compound	space group	system	theory	remark	result
monoclinic AuBS2	P21, monoclinic	-	PBEsol	-	reciprocal of the direction-averaged inverse hole effective mass 0.682 mₑ; Hill shear modulus 36.21 GPa; modulus of elasticity (Hill average) 91.81 GPa; maximum phonon frequency at Γ (simulation cell) 788.3 cm^-1; Poisson's ratio from the Hill-averaged bulk and shear moduli 0.268; longitudinal wave speed cL in a polycrystal 4.197 km/s
RbKMnF6	F-43m	(110) surface, 11.8 Å film	r²SCAN	-	electron affinity χ 4.60 eV
orthorhombic FePd5	Cmmm, orthorhombic	(010) surface plane, thickness t = 5.7 Å	PBEsol	-	net magnetization 0.83 Bohr magnetons per atom
orthorhombic B6Fe5Ni	Amm2, orthorhombic	Se_B defect (site 1 of 4), substituted fraction x = 1/18	MACE-MPA-0 (machine-learned potential)	doubtful: it relaxed to a cell whose proportions differ from the given one's by over 8%	energy of substitution 3.85 eV
monoclinic LaSn4Y3	Cm, monoclinic	-	r2SCAN+SOC	-	cell volume per atom 28.8 Å³/atom
orthorhombic Al6TaTi5	Cmmm, orthorhombic	V_Ti× defect (next to 8 Al and 4 Ti), 36-site supercell	r2SCAN+SOC	-	density of states N(E) averaged over approximately EF ± 0.4 eV 0.731 states/eV per atom
Zr4NbN5	R-3m	neutral C interstitial, 30-atom cell	PBEsol	-	density of states N(E) averaged over approximately EF ± 0.4 eV 0.306 states/eV per atom
Chevrel-phase Mo6Se8Sr	-	-	optPBE-vdW	-	density of states N(E) averaged over approximately EF ± 0.4 eV 0.401 states/eV per atom
tetragonal Ag3Al4GaSr2	P-4m2, tetragonal	Zr_Sr defect, with 12.5% zirconium	PBEsol	-	density of states N(E) averaged over approximately EF ± 0.4 eV 0.438 states/eV per atom
hexagonal Hf3N	P6322, hexagonal	-	PBEsol	-	elastic constant C33 302.3 GPa; elastic constant C44 85.39 GPa; Poisson's ratio from the Hill-averaged bulk and shear moduli 0.283; longitudinal wave speed cL in a polycrystal 4.547 km/s; isotropic aggregate VS 2.503 km/s; Debye temperature from elastic wave velocities 323.5 K
rhombohedral GdNaSe2	R-3m, rhombohedral	(11-20) surface plane, thickness t = 4.1 Å	PBEsol+D3(BJ)+U+SOC	-	calculated E_gap 2.49 eV
GeS	-	sheet	HISS	doubtful	electron affinity χ 3.81 eV
orthorhombic Ag2In	Cmcm, orthorhombic	(001) surface plane, thickness t = 4.8 Å	HSE06	-	work function φ 4.28 eV
cubic HLaO	F-43m, cubic	(110) surface plane, thickness t = 11.9 Å	HSE06	-	slab thickness between the outermost nuclei 10.52 Å; smallest interatomic separation 2.294 Å
AlCV2	-	(11-20) film, approximately 7 Å thick, indexed in the ordered unit cell, with Sn on the outermost Al sites	HSE06	-	calculated E_gap 0.00 eV
hexagonal InO3Y	P63cm, hexagonal	Mo_In defect, substituted fraction x = 1/6	PBEsol	-	net μ_spin per cell 0.927 μB